First-principles data

With ωB97X-D3(BJ), we obtain for gaseous GeF3(NH2)⁻ (doublet, anion of: aminotrifluorogermane) a zero point energy (ZPE) of 0.859 eV, a lowest normal-mode frequency (harmonic) of 143 cm⁻¹ and a highest harmonic vibrational frequency of 3651 cm⁻¹. Calculations on a nickel dopant on a silicon site in 3C-SiC in F-43m, cubic (in the q = +2 charge state) with DFT-r2SCAN yield a nickel–carbon distance for the 4 closest carbon neighbors of 1.91 Å and a Ni–C stretching force constant for the 4 nearest C neighbors of 6.7 eV/Å². Calculations on the etch step (*O)3Si(OH) + SF4(g) → (*O)3SiF + SF3(OH)(g) (SF4 replacing OH) on OH-terminated a-SiO2, 4.1 OH/nm² (Si site, starting Si-O bonds (Å): 1.59, 1.61, 1.64, 1.65, cell 1.45 nm²) with transition-state theory on HSE06-D3(BJ)//r2SCAN+rVV10 (remark: r2SCAN+rVV10 missed its lab check on barriers; one patch of a glass that a learned potential made; one site of one small amorphous model; the surface is metastable, as it has a lower form) yield a log10 of the reaction rate per free site (s⁻¹) from the gas at 1 Torr and 25 °C of -15.0, a log10 of the reaction rate per free site (s⁻¹) from the gas at 1 Torr and 250 °C of -8.3, a log10 of the reaction rate per free site (s⁻¹) from the gas at 1 Torr and 600 °C of -4.5, a log10 k (k in s⁻¹) at 25 °C, starting from the adsorbed state of -10.3, a log10 k (k in s⁻¹) at 250 °C, starting from the adsorbed state of -0.7 and a log10 k (k in s⁻¹) at 600 °C, starting from the adsorbed state of 4.4. With HSE06 + Boltzmann transport with a constant relaxation time, we obtain for TiP-type HfP in P6_3/mmc, hexagonal (r2SCAN-optimized geometry) (remark: the same calculation in r2SCAN missed its lab check on Hall coefficients for a constant mean free path) an ordinary Hall coefficient R0 at 295 K in a weak field parallel to a (negative for electron-like carriers) of -20.1 ×10⁻¹⁰ m³/C, a 295 K low-field ordinary Hall coefficient (B along c, electrons negative, holes positive) of -7.81 ×10⁻¹⁰ m³/C and an ordinary RH at 295 K (low-field limit, directional average, negative if electron-like) of -16.0 ×10⁻¹⁰ m³/C. With r2SCAN+rVV10, we obtain for a free-standing (10-10) film of 6 cation layers cut from wurtzite (P63mc) AlN (at -2% biaxial strain, bare) (remark: not checked against measurements) a layer-averaged cation Bader charge (cation layer 1 from the surface, mean of top and bottom) of 2.38 e, a layer-averaged cation Bader charge (cation layer 2 from the surface, mean of top and bottom) of 2.42 e and a layer-averaged cation Bader charge (cation layer 3 from the surface, mean of top and bottom) of 2.42 e. Calculations on a tungsten dopant on a niobium site in NbSi2 in P6_222, hexagonal with DFT-r2SCAN yield a defect relaxation volume (243-site supercell) of -4.1 Å3, a nearest defect atom–Si distance of 2.59 Å and a Bader charge on the W point-defect atom of 0.21 e. With DFT-r2SCAN, we obtain for wurtzite AlN with Ca on 16.7% of the cation sites and Zr on 16.7% of the cation sites (stress-free, one quasi-random Al32Ca8Zr8N48 cell, single domain) (remark: not checked against measurements) an elastic constant C11 of 266 GPa, an elastic constant C12 of 129 GPa, an elastic constant C13 of 113 GPa, an elastic constant C33 of 220 GPa and an elastic constant C44 of 80 GPa. Calculations on cyclic CH(O)CH2CH2CHCHCH adsorbed on the Ru(10-15) surface with r2SCAN+rVV10//rev-vdW-DF2 (remark: the same calculation in rev-vdW-DF2 missed its lab check) yield a reaction energy to form it from the gases H2O, CH4 and H2 of 4.52 eV. Calculations on interstitial H near the interface of amorphous Al2O3 on β-Ga2O3(-201) (1.2 Å into the amorphous Al2O3 from interface 2, bonded to 1 O at charge +1, bonded to 1 Ga at charge -1) with TASK (remark: one site in one model; the same calculation in HSE06 missed its lab check) yield an effective correlation energy U_eff at charge state 0 of -3.95 eV. With LAK on r2SCAN geometries, we obtain for an O atom (bonded to 2 In and 1 Ga; 3.78 Å from the defect) at an O vacancy (charge +2; the missing O was bonded to 1 In, 1 Ga and 1 Zn; nearest metals In at 1.8 Å, Zn at 2.1 Å, Ga at 2.5 Å, Zn at 2.8 Å and Zn at 3.1 Å) in underdense amorphous InGaZnO4 of density 5.24 g/cm³ (remark: such values missed their lab check; a learned potential made the glass; includes a lasting rearrangement of the glass) a nuclear quadrupole coupling constant C_Q of ¹⁷O of 5.50 MHz. Calculations on an isolated system of one neutral tin atom and one neutral barium atom (unrestricted formalism, lowest electronic state obtained) with scalar-relativistic r2SCAN yield a ⟨S**2⟩ at r = 0.8 Å of 6.01, a ⟨S**2⟩ at r = 0.9 Å of 6.01, a ⟨S**2⟩ at r = 1 Å of 0.00, a ⟨S**2⟩ at r = 1.1 Å of 0.00, a ⟨S**2⟩ at r = 1.2 Å of 0.00 and a ⟨S**2⟩ at r = 1.3 Å of 0.00. With rev-vdW-DF2, we obtain for the TS for inward diffusion of C at Si-terminated NiSi2(111) (C coverage 2.0 atoms/nm², between the most stable surface site and the most stable subsurface site up to 2.58 Å deep) a maximum atomic displacement d_max in the host of 0.83 Å and a host deformation energy of 1.34 eV.